Formula  Theory  Remark  Result
self-diffusion along a symmetrical (20-21)[1-210] tilt grain boundary in hexagonal close-packed ruthenium  DFT (PBEsol)  the same calculation in r2SCAN missed its lab check  activation enthalpy of diffusion in the [1-210] direction, including any defect formation enthalpy 3.17 eV; activation enthalpy of diffusion in the [10-1-4] direction, including any defect formation enthalpy 4.52 eV
intergranular diffusion of oxygen along the Σ3(112)[1-10] symmetrical tilt boundary of bcc molybdenum  RPBE  the same calculation in r2SCAN missed its lab check  activation enthalpy of diffusion in the [1-10] direction, including any defect formation enthalpy 0.85 eV; activation enthalpy of diffusion in the [11-1] direction, including any defect formation enthalpy 1.13 eV
H diffusion in the Σ9 symmetric tilt grain boundary of fcc Rh with (221) boundary plane and [1-10] tilt axis  DFT (r2SCAN)  this method missed its lab check  activation enthalpy of diffusion in the [1-10] direction, including any defect formation enthalpy 0.11 eV; activation enthalpy of diffusion in the [11-4] direction, including any defect formation enthalpy 0.55 eV; activation energy difference relative to bulk diffusion, along the easiest direction -0.27 eV; difference between grain-boundary and bulk activation energies plus segregation energy (lowest-barrier direction) -0.61 eV
intergranular diffusion of Fe along the Σ5 (310)[001] symmetrical tilt boundary in fcc Cu  RPBE  the same calculation in r2SCAN missed its lab check  activation enthalpy of diffusion in the [001] direction, including any defect formation enthalpy 0.75 eV; activation enthalpy of diffusion in the [1-30] direction, including any defect formation enthalpy 1.03 eV; activation energy difference relative to bulk diffusion, along the easiest direction -1.01 eV; difference between grain-boundary and bulk activation energies plus segregation energy (lowest-barrier direction) -1.12 eV